tetragonal HfZrGe2O8 (#82)
functional: GGA-PBE
a: 4.906 Å
c: 10.67 Å
mass density: 7.022 g/cm^3
average nearest-neighbour interatomic distance: 1.854 Å
mean bond length at the Ge site for 4-fold coordination: 1.796 Å

trigonal GeSSe (#156), free-standing 2D crystal, 1 ML
functional: LAK
calculated bandgap: 0.6 eV

orthorhombic Ti2Ni2GeSi(100) surface (#31), thickness t = 7.3 Å
functional: GGA-PBE
remark: doubtful: it includes the strain energy of another functional's geometry
surface energy γ: 2.4 J/m²

B2 cesium chloride(110) surface, thickness t = 17.2 Å
functional: HSE06@PBE
calculated minimum direct band gap: 5.688 eV
experimental value: bulk CsCl (Pm-3m): band gap 8.2 eV

Si3C2Ge (I-4m2), (100) surface, 9.7 Å film
functional: r2SCAN meta-GGA
average nearest-neighbour interatomic distance: 1.951 Å
film thickness (nucleus to nucleus): 9.505 Å
closest atom–atom distance: 1.808 Å

tetragonal SrAg2Si2 (#139), neutral missing silicon atom, 25-atom supercell, elemental reference states
functional: r2SCAN+SOC
remark: doubtful: it includes the strain energy of another functional's geometry
energy of formation: 1.4 eV

tetragonal RhCuAl4 (#97)
functional: revPBE
density of states N(E) averaged over approximately EF ± 0.2 eV: 0.377 states/eV per atom

orthorhombic Hf3Zr2N5 (#71), carbon at the nitrogen position (site 3 of 3), dopant: C, 10%
functional: GGA-PBEsol
density of states N(E) averaged over approximately EF ± 0.4 eV: 0.293 states/eV per atom

trigonal Ge9Si7 (#156)
functional: GGA-PBE
a: 3.972 Å
c: 26.08 Å

trigonal MoSeTe (#164), free-standing 2D crystal, 2 layers thick
functional: PBE+D3(BJ)
average nearest-neighbour interatomic distance: 2.598 Å
geometric thickness (center to center of the outermost atoms): 9.996 Å
average spacing between neighboring layers: 6.415 Å

AuCu3-type YSn3(111) surface, thickness t = 13.4 Å
functional: GGA-PBE
WF: 3.9 eV

AuZnGa, (10-10) film, about 12 Å thick (on the ordered crystal's own axes), with Hg for the outermost Au
functional: vdW-DF2
WF: 4.1 eV

monoclinic calcium carbide-II
functional: r2SCAN meta-GGA
ΔHf: -0.2 eV/atom
experimental value: CaC2 (C11, I4/mmm): formation enthalpy -59.8 kJ/mol (298 K)

SnGe2N4 (P21/m)
functional: SevenNet-l3i5 (machine-learned potential)
polycrystalline shear modulus in the Voigt-Reuss-Hill approximation: 50.71 GPa
E_VRH: 136.3 GPa

trigonal TiTaAlC (#164), zinc at the aluminum position, 1 of 8 replaced
functional: r2SCAN+SOC
density of states N(E) averaged over approximately EF ± 0.4 eV: 0.314 states/eV per atom

AgAu4In5 (Pm)
functional: GGA-PBEsol
average volume per atom: 21 Å³ per atom